the reaction Ru(PhEt)(chd)* → Ru(chd)* + PhEt* on Ru(0001), PhEt: ethylbenzene, chd: 1,3-cyclohexadiene | r2SCAN+rVV10//rev-vdW-DF2 (remark: this method puts whole depositions too far uphill) | reaction energy with each species adsorbed separately: -2.62 eV
clean TiN(100), reaction CF3C2H4SH → C3H4F3S* + H* (by S-H scission, with the H going to the surface's N), surface cell area 1.16 nm² | optB88-vdW//r2SCAN+rVV10 (remark: not checked against measurements) | reaction energy before product desorption, relative to the separated reactants: -1.07 eV
cyclo[CH(O)CH₂CH₂CHCHCH₂CH₂CH](ads) + O(ads) → cyclo[CCH₂CH₂CH(O)CHCH₂CH₂CH](ads) + OH(ads) on Rh(211) | rev-vdW-DF2 (remark: not checked against measurements) | reaction energy with each species adsorbed separately: -0.36 eV
CH₃C(O)O* + O* → CH₂C(O)O* + OH* on Mo(110) | RPBE//rev-vdW-DF2 (remark: not checked against measurements) | reaction energy with each species adsorbed separately: 1.03 eV
AlFI_ads → AlF_ads + I_ads on aluminum-terminated Al₃Ta(110) | optB88-vdW//rev-vdW-DF2 (remark: this method puts whole depositions too far uphill) | reaction energy with each species adsorbed separately: 0.47 eV
reaction dmap* + N2H4* → Hdmap* + NH2NH* on Cu(111), Hdmap: 1-dimethylamino-2-propanol, dmap: 1-dimethylamino-2-propoxide | rev-vdW-DF2 (remark: not checked against measurements) | reaction energy with each species adsorbed separately: 0.35 eV
amorphous Si₃N₄ with surface densities of 4.3 NH₂ and 4.3 NH per nm², reaction N-H* + BuCHCH2 → N-(BuCHCH2·H)* (BuCHCH2 = 1-hexene), surface cell area 1.16 nm² | rev-vdW-DF2//r2SCAN+rVV10 (remark: not checked against measurements; its edge-sharing tetrahedra may be unusually reactive; one patch of a glass that a learned potential made; the slab has a lower form) | reaction energy before product desorption, relative to the separated reactants: -0.96 eV
CH₃C(a) → CH₂C(a) + H(a) on the W(110) facet | optB88-vdW//rev-vdW-DF2 (remark: not checked against measurements) | reaction energy with each species adsorbed separately: 0.02 eV
surface reaction CH₂C(CH)O_ads → CH₂CO_ads + CH_ads over Ir(111) | RPBE//rev-vdW-DF2 (remark: not checked against measurements) | reaction energy with each species adsorbed separately: -0.53 eV
the reaction TiF2* + H* → TiF* + HF* on Al-terminated γ-TiAl(110) | rev-vdW-DF2 (remark: this method puts whole depositions too far uphill) | reaction energy with each species adsorbed separately: 2.61 eV
methylated amorphous SiO2 (a model of SiOCH), with 2.8 Si-CH3 and 1.4 OH per nm², carrying the product of O-H* + Ru(dmbd)(CO)3 → O-Ru(CO)3(dmbd·H)*, reaction Ru(CO)3(dmbd·H)* + H2 → Ru(CO)2(dmbd·H)(H2)* + CO, surface cell area 1.45 nm² | HSE06-D3(BJ)//r2SCAN+rVV10 (remark: not checked against measurements; one patch of a glass that a learned potential made; the slab may have a lower form) | reaction energy before product desorption, relative to the separated reactants: 0.77 eV | ΔE_rxn (separated reactants → separated products): 0.95 eV | reaction energy for desorption of the gaseous product: 0.19 eV
the reaction Ni(iPr-dad)* + O* → Ni(CH3CH(CH3)NCHCHNC(CH3)CH3)* + OH* on Ni(111), iPr-dad: 1,4-diisopropyl-1,4-diazabutadiene | rev-vdW-DF2 (remark: this method puts whole depositions too far uphill) | reaction energy with each species adsorbed separately: 0.20 eV